Simulation summary

Formula; Case; Theory; Remark; Result
Ga-Zn-O in the amorphous phase (Ga:Zn at. ratio 2:1); "O atom (bonded to 2 Ga and 1 Zn; 2.38 Å from the defect) at an O vacancy holding two H (charge 0; as two H on metals; the missing O was bonded to 3 Ga; nearest metals Ga at 1.6 Å, Ga at 2.2 Å, Ga at 3.1 Å, Zn at 3.2 Å and Ga at 3.3 Å)"; HSE06 on r2SCAN geometries; "such values missed their lab check; a learned potential made the glass"; ¹⁷O NMR quadrupolar coupling parameter C_Q 5.11 MHz
reduced-density amorphous InGaZnO₄ (ρ = 4.75 g cm⁻³); "O atom (neighbours In at 2.10 Å (which has 5 O), In at 2.11 Å (5 O), In at 2.14 Å (4 O); 2.19 Å from the defect) at an O vacancy holding one H (charge -1; as H on metal; the missing O was bonded to 3 In; nearest metals In at 2.0 Å, In at 2.2 Å, In at 2.3 Å, Ga at 3.2 Å and Zn at 3.6 Å)"; r2SCAN; "such values missed their lab check; a learned potential made the glass; it may ionize in a larger cell; metals trap two of the electrons, and in HSE06 such forms are almost never as stable as charge +1"; "¹⁷O NMR quadrupolar coupling parameter C_Q 3.68 MHz; asymmetry parameter η of the electric field gradient tensor 0.50"
amorphous InGaZnO_x (In/Ga/Zn molar ratio 2/2/1); "O atom (bonded to 1 In, 1 Ga and 2 Zn; 3.64 Å from the defect) at interstitial H (charge +1; as a hydroxyl; nearest metals Ga at 2.2 Å, Ga at 2.5 Å, Ga at 2.7 Å, In at 2.8 Å and Ga at 3.3 Å)"; HSE06 on r2SCAN geometries; "such values missed their lab check; a learned potential made the glass; the sign means little, as η is near 1"; ¹⁷O NMR quadrupolar coupling parameter C_Q -3.87 MHz
amorphous InGaZnO_x (In/Ga/Zn molar ratio 1/3/2); "O atom (bonded to 1 In and 2 Zn; 3.05 Å from the defect) at an O vacancy (charge +2; the missing O was bonded to 1 In, 1 Ga and 1 Zn; nearest metals Zn at 2.4 Å, In at 2.9 Å, Ga at 3.2 Å, Ga at 3.3 Å and Ga at 3.4 Å)"; LAK on r2SCAN geometries; "such values missed their lab check; a learned potential made the glass"; ¹⁷O NMR quadrupolar coupling parameter C_Q 3.99 MHz